First-principles data

compound  space group  functional  remark  GeSc₂Te₄–GeBi₂Te₄ mixing energy (I4̄m2 endmembers as reference) [meV atom⁻¹]
GeScBiTe₄  I4̄m2, no. 119  B1WC  doubtful: it includes the strain energy of another functional's geometry  18.42